Computed values

r²SCAN run on 9R Li finished: net magnetic moment μ = 0.00 Bohr magnetons per atom
PBEsol run on cubic Rh4Cd3Pb (Im-3m, no. 229) finished: net magnetic moment μ = 0.00 Bohr magnetons per atom
r²SCAN run on tetragonal MnFeNi6 (P4/mmm, no. 123) finished: net magnetic moment μ = 1.36 Bohr magnetons per atom
r2SCANh run on Bi2O3 (Pbcn) finished: net magnetic moment μ = 0.00 Bohr magnetons per atom